{"compound": "cesium cobalt uranium oxide Cs2CoU3O12", "space_group": "R-3m", "method": "r2SCAN+U", "absolute local spin moment on Co including SOC [μ_B]": 1.05}
{"compound": "Ni-Pd-Au compound NiPd12Au6", "space_group": "R-3", "method": "r2SCAN meta-GGA", "absolute local spin moment on Ni including SOC [μ_B]": 1.34, "absolute local spin moment on Pd including SOC [μ_B]": 0.17, "total ms (with SOC) [μB per formula unit]": 3.24}
{"compound": "thallium cerium indium sulfide Tl4Ce3InS8", "space_group": "R-3m", "method": "r2SCAN+rVV10", "absolute local spin moment on Ce including SOC [μ_B]": 0.93, "total ms (with SOC) [μB per formula unit]": 0.97}
{"compound": "scandium diiodide (ScI2)", "space_group": "P6_3mc", "method": "r2SCAN+rVV10", "absolute local spin moment on Sc including SOC [μ_B]": 0.50, "total ms (with SOC) [μB per formula unit]": 0.75}
{"compound": "calcium titanium osmium oxide CaTiOsO6", "space_group": "C2", "method": "r2SCAN meta-GGA", "absolute local spin moment on Os including SOC [μ_B]": 0.78}
{"compound": "Eu4Bi3", "space_group": "I-43d", "method": "r2SCAN+rVV10", "absolute local spin moment on Eu including SOC [μ_B]": 6.80}
{"compound": "K2Ce2PuSe6", "space_group": "C2/m", "method": "r2SCAN+rVV10", "absolute local spin moment on Ce including SOC [μ_B]": 0.74, "absolute local spin moment on Pu including SOC [μ_B]": 4.36}
{"compound": "Ni-Rh-Ir compound NiRh3Ir", "space_group": "P-1", "method": "r2SCAN meta-GGA", "absolute local spin moment on Ni including SOC [μ_B]": 0.77, "total ms (with SOC) [μB per formula unit]": 1.50}
{"compound": "Fe6CoIr", "space_group": "P4/mmm", "method": "r2SCAN meta-GGA", "absolute local spin moment on Co including SOC [μ_B]": 2.00, "absolute local spin moment on Ir including SOC [μ_B]": 0.76, "total ms (with SOC) [μB per formula unit]": 19.23}
{"compound": "francium thallium cerium fluoride Fr2TlCeF6", "space_group": "Fm-3m", "method": "r2SCAN+U", "absolute local spin moment on Ce including SOC [μ_B]": 0.92, "total ms (with SOC) [μB per formula unit]": 0.99}
{"compound": "Hf-Co-Ni compound Hf3Co8Ni", "space_group": "R3m", "method": "r2SCAN meta-GGA", "absolute local spin moment on Hf including SOC [μ_B]": 0.28, "absolute local spin moment on Ni including SOC [μ_B]": 0.49, "total ms (with SOC) [μB per formula unit]": 10.45}
{"compound": "Hf-Co compound HfCo7", "space_group": "P4/mmm", "method": "r2SCAN meta-GGA", "absolute local spin moment on Hf including SOC [μ_B]": 0.31, "total ms (with SOC) [μB per formula unit]": 10.44}